With r²SCAN+D4, we obtain for P$_2$H$_4$S$_2$ [C2/c] a computed least direct gap of 2.71 eV.

With r²SCAN+U, we obtain for Mn$_2$TaMoO$_6$ [P2$_1$/c] a formation energy of -2.4 eV per atom.

With r²SCAN+rVV10, we obtain for LiBaP [P-6m2] a volume of 25 Å³ per atom.

With GGA-PBE, we obtain for YCoGa$_2$ [Cmcm] a density of 6.83 g/cm³, an energy above competing phases of 10 meV/atom, a cohesive energy of 4.15 eV/atom and a states at Fermi level of 0.86 per eV per atom.

With r²SCAN+U, we obtain for Co2Sc3F15 [Amm2] a density of 2.87 g/cm³ and an energy above competing phases of 28 meV/atom.

With GGA-PBE, we obtain for Sc$_2$CrRh$_5$B$_2$ [P4/mbm] a largest atomic moment of 2.73 μB, a magnetisation of 0.00 T, a size of the spin polarisation at Fermi level of 0.0 % and a lead of parallel spins over the best other order of -31 meV per magnetic atom.

Calculations on α-silver(II) fluoride [Pbca] with r²SCAN+rVV10 yield a density of 5.94 g/cm³, an energy above competing phases of -69 meV/atom and a cohesive energy of 2.99 eV/atom. When AgF2 (Pbca) is measured, the density is 5.942 g/cm³ (orthorhombic).

Calculations on ZrCrP [P4/nmm] with r²SCAN yield a formation energy of -1.0 eV per atom.

With r²SCAN, we obtain for VMoN$_2$ [P6$_3$/mmc] a formation energy of -0.9 eV per atom.

Calculations on CsFe(CO3)2 [P-3] with r²SCAN yield a density of 3.44 g/cm³ and a cohesive energy of 5.37 eV/atom.

Calculations on CsLiHfF$_6$ [P312] with HSE yield a volume of 19 Å³ per atom.

Calculations on K$_2$V$_3$O$_8$ [P4bm] with r²SCAN+rVV10 yield a formation energy of -2.6 eV per atom.